First-principles data

Crystal	Space group	Theory	Bulk modulus K [GPa]	experimental value
IrTaO4	I41md	DFT (r2SCAN)	265	-
Ge2ON2	Cc	DFT (r2SCAN)	107	-
Sr$_2$Co(PO$_4$)$_2$	P2$_1$/c	r²SCAN+U	75	-
Ba2Mg12Ge7	P-3	DFT (r2SCAN)	51	-
K$_4$PdAs$_2$S$_8$	P$\bar{1}$	r²SCAN+rVV10	19	-
La2MgC	P63/mmc	DFT (r2SCAN)	36	-
Na$_2$Ti$_3$O$_7$ (disodium trititanate)	P2$_1$/m	DFT (r2SCAN)	105	-
BaSrMgF$_6$ (barium strontium magnesium fluoride)	P$\bar{3}$1c	DFT (r2SCAN)	53	-
orthorhombic silicon(IV) selenide	-	r²SCAN+rVV10	15	-
C$_6$H$_6$N$_4$O$_2$	P$\bar{1}$	r²SCAN+rVV10	21	-
Sr2CaSe3	P-3m1	r²SCAN+rVV10	49	-
AgPdInO$_4$ (silver palladium indium oxide)	Imma	DFT (r2SCAN)	136	-
AsO2	Pnma	r²SCAN+rVV10	44	-
HgS	Pmmn	r²SCAN+rVV10	27	HgS (phase not stated): bulk modulus = 68.6 GPa
Ba4Mg3Zn	P4/mmm	DFT (r2SCAN)	18	-
Mn$_3$O$_2$(BO$_3$)	Pbam	r²SCAN+U	162	-